Computed values

Q: What does DFT-HSE06 give for tetragonal Ti8CuAgZn2 in #139?
A: The calculated bandgap is 0.00 eV.

Experimentally, ZnSe (F-43m) has a band gap of 2.67 eV (300 K, direct).
Q: What does RS-DDH+SOC give for tetragonal ZnSe in #87?
A: The calculated bandgap is 2.61 eV.

Q: What does DFT-HSE06 give for hexagonal ordered RbGaSi0.5Ge0.5 in #187 (+3% (0001) biaxial strain)?
A: The calculated bandgap is 0.41 eV.

Q: What does DFT-HSE06 give for rhombohedral B2PSb in #160 (+1% [11-20] uniaxial strain)?
A: The calculated bandgap is 0.80 eV.